Calculations on SrY2AgAu2In3 (space group Amm2, No. 38) with r2SCAN meta-GGA yield a ρλ along the worst axis of 38.7 ×10⁻¹⁶ Ω m². Calculations on Ca4PtGe3 (space group Pmm2, No. 25) with r2SCAN meta-GGA yield a ρλ along the worst axis of 70.8 ×10⁻¹⁶ Ω m². Calculations on La4NiCu3 (space group Pm, No. 6) with r2SCAN meta-GGA yield a ρλ along the worst axis of 22.1 ×10⁻¹⁶ Ω m². Calculations on BaRh2Si2 (space group I4/mmm, No. 139) with r2SCAN meta-GGA yield a ρλ along the worst axis of 32.9 ×10⁻¹⁶ Ω m². With r2SCAN meta-GGA, we obtain for LaAm3N4 (space group Cmmm, No. 65) a ρλ along the worst axis of 46.2 ×10⁻¹⁶ Ω m² and a current spin polarization of 100 %. Calculations on MgRuGa2 (space group P2_1/c, No. 14) with r2SCAN meta-GGA yield a ρλ along the worst axis of 64.0 ×10⁻¹⁶ Ω m². Calculations on La2NF (space group R-3m, No. 166) with r2SCAN meta-GGA yield a ρλ along the worst axis of 39.6 ×10⁻¹⁶ Ω m². Calculations on La6RhSe5 (space group C2/m, No. 12) with r²SCAN+rVV10 yield a ρλ along the worst axis of 39.1 ×10⁻¹⁶ Ω m². Calculations on Ag4GeP10 (space group R3m) with r2SCAN meta-GGA yield a ρλ along the worst axis of 174 ×10⁻¹⁶ Ω m². Calculations on ZrRuAl (space group Cmcm, No. 63) with r2SCAN meta-GGA yield a ρλ along the worst axis of 18.3 ×10⁻¹⁶ Ω m². Calculations on Hf4Co3Cu (space group Pmm2, No. 25) with r2SCAN meta-GGA yield a ρλ along the worst axis of 33.2 ×10⁻¹⁶ Ω m². With r2SCAN meta-GGA, we obtain for Hf3Re2Zn (space group P4/mmm) a ρλ along the worst axis of 17.4 ×10⁻¹⁶ Ω m².